Simulation summary

When Al3 Fe4 Si1 (I4/mmm, no. 139) is calculated with r²SCAN, the modulus of elasticity in shear is 77 GPa and the Young's modulus of elasticity is 185 GPa.